Computed values

elementary step C₂H₅* + O* → C₂H₄* + OH* on Mo(110)
functional: rev-vdW-DF2
remark: not checked against measurements
ΔE of reaction with adsorbates at infinite separation: 0.57 eV

H atom transfer from adsorbed CH₃CCH to the Al-terminated RuAl(100) surface, leaving CH₃CC*
functional: r2SCAN+rVV10//rev-vdW-DF2
remark: not checked against measurements; the program warned about an electronic state
ΔE of reaction with adsorbates at infinite separation: 0.44 eV

dissociation of Ta(NH₃)Br* into Ta(NH₃)* and Br* on N-terminated ε-TaN(101̄1)
functional: optB88-vdW//rev-vdW-DF2
remark: this method puts whole depositions too far uphill
ΔE of reaction with adsorbates at infinite separation: 0.06 eV

a-HfO₂ with a surface OH coverage of 6.7 per nm², reaction Hf(NEtMe)4 → HfC12H32N4(H)* (in which the surface's O-H bond parts, with what it took from the surface in brackets; Hf(NEtMe)4 = tetrakis(ethylmethylamido)hafnium) at a full inhibitor layer of butylphosphonic acid (bound by BuPO3H2 + OH* → PC4H10O3* + H2O; 3.3 per nm²), less one molecule per cell,, 1.19 nm² cell
functional: HSE06-D3(BJ)//r2SCAN+rVV10
remark: not checked against measurements; one patch of a glass that a learned potential made
energy change of reaction from isolated reactants to adsorbed products: -1.91 eV

TiN(111), with a full layer of O in the places of the next N, and H on one O in three, reaction O-H* + butanal → O-(butanal·H)*, 0.93 nm² cell
functional: RPBE//r2SCAN+rVV10
remark: not checked against measurements
reaction energy before product desorption, relative to the separated reactants, with the surface annealed: 0.38 eV

decomposition of surface-bound HN(CH₃)₂ to surface-bound CH₃NHCH₂ and hydrogen adatom on W(110)
functional: rev-vdW-DF2
remark: not checked against measurements
ΔE of reaction with adsorbates at infinite separation: -0.74 eV

otherwise H-terminated 4H-SiC(0001), reaction SiH2Cl2(g) → SiHCl2* + H* (dissociative adsorption) at two neighbouring top atoms (bare Si and bare Si), 0.98 nm² cell
functional: RPBE//r2SCAN+rVV10
remark: not checked against measurements; its electronic state is in doubt
ΔE_rxn from the separated reactants to the product: -1.95 eV

the reaction AlClF2* → AlF2* + Cl* on Al-terminated Al3Ta(110)
functional: rev-vdW-DF2
remark: this method puts whole depositions too far uphill
ΔE of reaction with adsorbates at infinite separation: 0.69 eV

dissociation of adsorbed SiCl₂CH₂CHCH₂ into adsorbed CH₂CHCH₂ and SiCl₂ on the Si-terminated CoSi₂(111) surface
functional: rev-vdW-DF2
remark: not checked against measurements
ΔE of reaction with adsorbates at infinite separation: 0.23 eV

PSG with a 1:8 P:Si atomic ratio (modeled as Si₃₂P₄O₇₄), reaction Si-O + NH3 → Si-NH2 + H-O of one molecule with one Si-O bond, at one 1.65 Å bond picked for a low transition state, with the attacked Si bonded to 4 O, and the leaving O to 1 P and 1 Si at an angle of 153° to the bond
functional: r2SCAN on r2SCAN+rVV10 geometries
remark: the same calculation in r2SCAN+rVV10 missed its lab check on reaction energies; the glass is a bond-switching model
reaction energy ΔE referenced to the isolated molecule and the bare glass, negative if favorable: 0.56 eV

B/P co-doped amorphous silica (3 B and 2 P per 14 Si, Si₂₈B₆P₄O₇₅ supercell), reaction B-O + H2 → B-H + H-O of one molecule with one B-O bond, at one 1.35 Å bond picked as typical, with the attacked B bonded to 3 O, and the leaving O to 1 B and 1 Si at an angle of 142° to the bond
functional: r2SCAN on r2SCAN+rVV10 geometries
remark: the same calculation in r2SCAN+rVV10 missed its lab check on reaction energies; the glass is a bond-switching model
reaction energy ΔE referenced to the isolated molecule and the bare glass, negative if favorable: 1.01 eV

decomposition of surface-bound CH₃NC(CH₃)NCH₂ to surface-bound CH₃NC(CH₃)NCH and hydrogen adatom on Ru(101̄5)
functional: RPBE//rev-vdW-DF2
remark: not checked against measurements
ΔE of reaction with adsorbates at infinite separation: 0.41 eV

clean strained-Si (001) surface (2×1, −3.0% in-plane strain), reaction Si2H6(g) → SiH3* + SiH3* (dissociative adsorption; the two halves go to facing atoms of two dimer rows) at whichever two nearby dimer atoms give the lowest path (bare Si and bare Si), 2.22 nm² cell
functional: r2SCAN+rVV10
remark: not checked against measurements; a state with two lone dangling bonds may have a lower, spin-polarized form
ΔE_rxn from the separated reactants to the product: -2.07 eV

reaction hfac* + HI* → Hhfac* + I* on Rh(111), Hhfac: hexafluoroacetylacetone (enol), hfac: hexafluoroacetylacetonate
functional: RPBE//rev-vdW-DF2
remark: not checked against measurements
ΔE of reaction with adsorbates at infinite separation: -1.82 eV

As₂Se₃ in the amorphous state, reaction As-Se + H2O → As-OH + H-Se of one molecule with one As-Se bond, at one 2.52 Å bond picked for a low transition state, with the attacked As bonded to 3 Se, and the leaving Se to 2 As at an angle of 87° to the bond
functional: PBE0-D3(BJ) on r2SCAN+rVV10 geometries
remark: the same calculation in r2SCAN+rVV10 missed its lab check on reaction energies; a learned potential made the glass; includes a lasting rearrangement of the glass
reaction energy ΔE referenced to the isolated molecule and the bare glass, negative if favorable: 0.22 eV

the reaction SiCl2F* → SiCl2* + F* on Si-terminated C49-TiSi2(021) (axes a < c < b)
functional: RPBE//rev-vdW-DF2
remark: not checked against measurements
ΔE of reaction with adsorbates at infinite separation: 0.06 eV

dehydrated a-SiO₂ (1.4 free OH nm⁻², strained and exposed Si), reaction PCl3 → PCl2* + Cl* (opening one of the surface's Si-O bonds), 1.45 nm² cell
functional: HSE06-D3(BJ)//r2SCAN+rVV10
remark: not checked against measurements; one patch of a glass that a learned potential made; the slab has a lower form
energy change of reaction from isolated reactants to adsorbed products: -1.87 eV

AlHF* ⟶ AlH* + F* at the Al-terminated (110) facet of γ-phase TiAl
functional: rev-vdW-DF2
remark: this method puts whole depositions too far uphill
ΔE of reaction with adsorbates at infinite separation: 0.28 eV

β-Si₃N₄(0001) with a NH₂ coverage of 6.0 nm⁻² and a NH coverage of 6.0 nm⁻², etch step (*N)2Si(OH)2 + H2O(g) → (*N)Si(OH)3 + *NH (H2O breaking the Si-N back bond; once the site has reacted with 1 H2O; the site also has a dative bond to *NH2), 1.50 nm² cell
functional: HSE06-D3(BJ)//r2SCAN+rVV10
remark: not checked against measurements; other bonds change too
ΔE from the separated reactants to the product: -1.20 eV
reaction energy ΔE = E(product) − E(separated reactants), most favorable site found: -1.47 eV

otherwise H-covered Si(110), reaction Ge2H5* → GeH* + GeH4(g) (elimination from an adsorbed fragment; the group's GeH3 leaves with one of its own H atoms) at two bonded surface atoms (Ge-Ge2H5 and Ge-H), 1.25 nm² cell
functional: ωB97M-V//r2SCAN+rVV10 with a CCSD(T) cluster correction
remark: not checked against measurements
reaction energy including product desorption: 1.71 eV

elementary step cyclo[C(CH₂CH₃)(SiCl)CHCHCHCH]* → cyclo[C(CH₂CH₃)(Si)CHCHCHCH]* + Cl* over Si-terminated IrSi(011) (lattice parameters b < a < c)
functional: r2SCAN+rVV10//rev-vdW-DF2
remark: not checked against measurements
ΔE of reaction with adsorbates at infinite separation: 0.15 eV

the reaction CH3CH(CH2)CH3* → CH3C(CH2)CH3* + H* on Al/Ir-terminated IrAl(110)
functional: optB88-vdW//rev-vdW-DF2
remark: not checked against measurements
ΔE of reaction with adsorbates at infinite separation: -0.48 eV

hydrogenated amorphous silicon carbonitride (SiCN:H) with 39% H (modelled as Si36N22C28H54), reaction Si-H + NH3 → Si-NH2 + H2 of one molecule with one Si-H bond, at one 1.49 Å bond picked as typical, with the attacked Si bonded to 1 H and 3 C, and the leaving H to 1 Si
functional: r2SCAN on r2SCAN+rVV10 geometries
remark: the same calculation in r2SCAN+rVV10 missed its lab check on reaction energies; the glass is a bond-switching model
final-state energy relative to the free reactant molecule and pristine glass (by-product in the gas phase, negative if exoergic): -0.33 eV

MoO₂(NH)Br* decomposition to MoO₂NBr* + H* over Mo/N-terminated β-Mo₂N(001)
functional: r2SCAN+rVV10//rev-vdW-DF2
remark: this method puts whole depositions too far uphill; the program warned about an electronic state
ΔE of reaction with adsorbates at infinite separation: 0.32 eV